Simulation summary

gas-phase reaction Ni(allyl)(hfac) → Ni(hfac) + allyl, hfac: hexafluoroacetylacetonato by PBE0-D3(BJ) => min. d(Ni-C) to the dissociating ligand, reactant structure 1.963 Å, maximum Ni-C distance to the leaving ligand in the reactant 1.977 Å, total Mayer-Wiberg bond order to the leaving ligand 1.32, Q_Bader(L), L = leaving ligand, reactant geometry -0.09 e, electronic dissociation energy to unrelaxed fragments 296 kJ/mol
gas-phase ligand-exchange reaction SiH₂I₂ + Al(CH₃)₃ → SiH₂ICH₃ + Al(CH₃)₂I by ωB97X-D3(BJ) => ΔS_rxn at 298 K and 1 bar 7.1 J/(mol K), zero-point energy correction to the reaction enthalpy 5.3 kJ/mol
a 6-atom Al cluster on Co(0001), lowest heaped or upright form by RPBE => minimum Al–Al distance within the cluster 2.50 Å, closest contact with a surface Co atom 2.36 Å, net Hirshfeld spin moment of the cluster 0.5 μ_B, cluster–substrate binding energy excluding the relaxation of the detached cluster (positive = bound) 9.60 eV
hydroxylated α-cristobalite SiO₂(101) with 4.9 single silanols per nm², reaction O-HfCl2(OH)* + H2O → O-HfCl(OH)2* + HCl (co-reactant's ligand exchange; following O-H* + HfCl4 → O-HfCl3* + HCl and then O-HfCl3* + H2O → O-HfCl2(OH)* + HCl; the grafted Hf is bonded to one O and one OH of the surface), surface supercell of 1.63 nm² by transition-state theory on rev-vdW-DF2//r2SCAN+rVV10 (remark: r2SCAN+rVV10 missed its lab check on barriers; the products lie above the transition state) => log10 of the rate constant in s⁻¹ from the adsorbed state at 300 °C 6.6, log10 of the rate constant in s⁻¹ from the adsorbed state at 400 °C 7.7
β-Si₃N₄(0001) surface with 6.0 NH₂ and 6.0 NH groups per nm², F atom (bonded to Si; one of 2 alike) of intact adsorbed SiF2, at a coverage of 0.67/nm² by HSE06 ΔSCF on r2SCAN+rVV10 geometries (remark: not checked against measurements; at best metastable, as a reacted form is lower) => ΔEB(F 1s) relative to Si-bonded F in SiF₂ gas -3.94 eV
protonolysis channel of the gas-phase Zn(C₂H₅)₂ + HN(CH₃)₂ reaction leading to Zn(N(CH₃)₂)(C₂H₅) + C₂H₆ by transition-state theory with Eckart tunneling on ωB97M-V//ωB97X-D3(BJ) (remark: this method missed its lab check on rates) => log10 per-collision reaction probability (HPL, 100 °C) -17.7, log10 per-collision reaction probability (HPL, 200 °C) -15.4, log10 per-collision reaction probability (HPL, 300 °C) -13.7, log10 per-collision reaction probability (HPL, 400 °C) -12.5
gaseous Mn(CO)4, name: tetracarbonylmanganese by r2SCAN-D4//ωB97X-D3(BJ) (remark: not checked against measurements; the double hybrid and the other functionals disagree) => vertical detachment energy of the anion 2.77 eV
gaseous InCl2(OH2), name: aquadichloroindium by ωB97M-V//ωB97X-D3(BJ) => energy of the relaxed cation relative to the cation at the neutral geometry -1.37 eV, energy of the relaxed anion relative to the anion at the neutral geometry -0.92 eV
CH₃F on hydroxylated monoclinic ZrO₂(1̄11) with 4.5 bridging OH per nm², adsorbed without dissociation, 0.75/nm² by r2SCAN+rVV10 => shortest adsorbate–surface F–Zr distance 2.42 Å, largest Δr(C–F) upon adsorption 0.038 Å, largest Δr(C–H) upon adsorption -0.005 Å
the reaction Al(acac)* → Al* + acac* on Ru(10-15), acac: acetylacetonate by RPBE//rev-vdW-DF2 (remark: this method puts whole depositions too far uphill) => reaction energy with each species adsorbed separately 0.33 eV
zinc-blende AlAs [F4̄3m], phosphorus substituting for aluminum, q = +2, no scattering by free electrons or holes by PBEsol (partly with r2SCAN force constants) + T-matrix and Boltzmann transport (remark: the same calculation in r2SCAN missed its lab check on dopants that give free carriers; the defect's scattering is probably a little low) => critical defect concentration for a 10% drop in κL at 300 K 1.6e+19 per cm³, critical defect concentration for a 50% drop in κL at 300 K 2.5e+20 per cm³
reaction of F⁻ with the Si(SiH₃)₃–Br cluster model of halogen-etched Si that breaks the Si–Br bond in water, with 3 extra explicit water molecules and 1 M etchant, via an associative route by ωB97M-V/SMD//B3LYP-D4 (remark: this method missed its lab check; rough, as its top isn't a saddle) => gas-phase electronic contribution to ΔG‡ at 25 °C -53.5 kJ/mol, solvation part of ΔG_act (continuum model, T = 25 °C) 31.0 kJ/mol, contribution of the zero-point energy change to the free energy of activation at 25 °C 13.4 kJ/mol, thermal enthalpy part of the Gibbs energy barrier at 25 °C -2.1 kJ/mol, entropic contribution (−TΔS‡) to the Gibbs free energy of activation at 25 °C 60.7 kJ/mol